First-principles data

| compound | case | theory | remark | result |
|---|---|---|---|---|
| thermal ALD of MoSi2 on Si-terminated tetragonal MoSi2(112) from Mo(N(CH3)2)4, then Si3H8 | doses: 10 Pa for 2 s then 100 Pa for 10 s, with 5 s purges | a mean-field microkinetic model on optB88-vdW//rev-vdW-DF2 (worse than guessing on published processes) | this model missed its lab check; growth from the precursor alone may be false; the model has no sink for the precursor's carbon, so any that stays limits growth; saturation is unsure, as dense layers rebuild the surface | T$_{min}$ of the ALD window (scan range 50–400 °C) 150 °C |
| thermal atomic layer deposition of molybdenum on Mo(110) from molybdenum acetylacetonate (Mo(acac)3) and H$_2$O$_2$ | doses: 10 Pa for 2 s then 100 Pa for 10 s, with 5 s purges, acac: acetylacetonate | a mean-field microkinetic model on RPBE//rev-vdW-DF2 (worse than guessing on published processes) | this model missed its lab check; the precursor already loosens a ligand as it lands; the model has no sink for the precursor's carbon, so any that stays limits growth; saturation is unsure, as dense layers rebuild the surface | T$_{min}$ of the ALD window (scan range 50–400 °C) 375 °C |
| thermal ALD of Ru on Ru(0001) from Ru(CH2CHCH2)2(cod), then H2O | doses: 10 Pa for 2 s then 100 Pa for 10 s, with 5 s purges, cod: 1,5-cyclooctadiene | a mean-field microkinetic model on optB88-vdW//rev-vdW-DF2 (worse than guessing on published processes) | this model missed its lab check; the model has no sink for the precursor's carbon, so any that stays limits growth | T$_{min}$ of the ALD window (scan range 50–400 °C) 400 °C |
| Rh deposition on an Rh(211) substrate by thermal ALD with sequential exposures to Rh(CH$_2$CHCH$_2$)$_3$ and then HCOOH | doses: 10 Pa for 2 s then 100 Pa for 10 s, with 5 s purges | a mean-field microkinetic model on RPBE//rev-vdW-DF2 (worse than guessing on published processes) | this model missed its lab check; every site acts as a step edge in the model; the precursor already loosens a ligand as it lands; the model has no sink for the precursor's carbon, so any that stays limits growth | T$_{min}$ of the ALD window (scan range 50–400 °C) 400 °C |
| thermal ALD of NiSi on Ni/Si-terminated NiSi(111) from NiCl2, then SiH3Cl | doses: 10 Pa for 2 s then 100 Pa for 10 s, with 5 s purges | a mean-field microkinetic model on rev-vdW-DF2 (worse than guessing on published processes) | this model missed its lab check; growth from the precursor alone may be false; some by-products' volatility is assumed; rests on which adsorbates are assumed to crowd each other; the precursor would condense; the film may be impure; by-products leave only because the model's crowding weakens their binding; a dose's limit may be the assumed depth at some temperatures; near this end, growth may be false, as a reactant would probably just condense; near this end, growth that counts as self-limited may still rise with the dose | T$_{min}$ of the ALD window (scan range 50–400 °C) 275 °C; highest temperature of the ALD window, scanned from 50 to 400 °C 275 °C |
| three-step thermal ALD of iridium on the Ir(111) surface with an IrCp(COD)–HI–H$_2$ pulse sequence | doses: 10 Pa for 2 s then 100 Pa for 10 s then 100 Pa for 10 s, with 5 s purges, cod: 1,5-cyclooctadiene | a mean-field microkinetic model on r2SCAN+rVV10//rev-vdW-DF2 (worse than guessing on published processes) | this model missed its lab check; the model has no sink for the precursor's carbon, so any that stays limits growth | T$_{min}$ of the ALD window (scan range 50–400 °C) 325 °C |
| thermal ALD cycle WCl$_5$ → purge → Si$_2$H$_6$ → purge for WSi$_2$ on Si-terminated WSi$_2$(112) of the tetragonal phase | doses: 10 Pa for 2 s then 100 Pa for 10 s, with 5 s purges | a mean-field microkinetic model on r2SCAN+rVV10//rev-vdW-DF2 (worse than guessing on published processes) | this model missed its lab check; some by-products' volatility is assumed; saturation is unsure, as dense layers rebuild the surface; a dose's limit may be the assumed depth at some temperatures | T$_{min}$ of the ALD window (scan range 50–400 °C) 350 °C; highest temperature of the ALD window, scanned from 50 to 400 °C 400 °C |
| thermal atomic layer deposition of CoSi from Co(CH$_2$CHCH$_2$)(CO)$_3$, followed by SiHCl$_3$ and then H$_2$, on the mixed Co/Si-terminated CoSi(100) surface | doses: 10 Pa for 2 s then 100 Pa for 10 s then 100 Pa for 10 s, with 5 s purges | a mean-field microkinetic model on rev-vdW-DF2 (worse than guessing on published processes) | this model missed its lab check; growth from the precursor alone may be false; the model has no sink for the precursor's carbon, so any that stays limits growth; some by-products' volatility is assumed; whether it grows is reversed if a metal atom can join or leave the film with one halogen; rests on which adsorbates are assumed to crowd each other; the precursor may go on decomposing, so the real window may end far lower; the film may be impure; a dose's limit may be the assumed depth at some temperatures | T$_{min}$ of the ALD window (scan range 50–400 °C) 200 °C |
| thermal ALD of TiSi2 on Si-terminated C54-TiSi2(111) from TiCl4, then SiH4 | doses: 10 Pa for 2 s then 100 Pa for 10 s, with 5 s purges | a mean-field microkinetic model on r2SCAN+rVV10//rev-vdW-DF2 (worse than guessing on published processes) | this model missed its lab check; some by-products' volatility is assumed; saturation is unsure, as dense layers rebuild the surface | T$_{min}$ of the ALD window (scan range 50–400 °C) 275 °C; highest temperature of the ALD window, scanned from 50 to 400 °C 400 °C |
| thermal ALD of PtSi on Si-terminated PtSi(011) (b < a < c setting) using PtF$_6$ followed by SiH$_3$CH$_3$ | doses: 10 Pa for 2 s then 100 Pa for 10 s, with 5 s purges | a mean-field microkinetic model on optB88-vdW//rev-vdW-DF2 (worse than guessing on published processes) | this model missed its lab check; some by-products' volatility is assumed; saturation is unsure, as dense layers rebuild the surface; a dose's limit may be the assumed depth at some temperatures | T$_{min}$ of the ALD window (scan range 50–400 °C) 275 °C; highest temperature of the ALD window, scanned from 50 to 400 °C 400 °C |